Q: What does r2SCAN+U shifted to the HSE06 gap give for MgMo2O4 in No. 8?
A: The theoretical onset above band gap is 1.20 eV, the onset of direct absorption at 10 per μm is 3.49 eV, the direct absorption at 589 nm is 0.087 per μm and the efficiency of an ideal solar cell 0.5 μm thick by direct absorption is 6.7 %.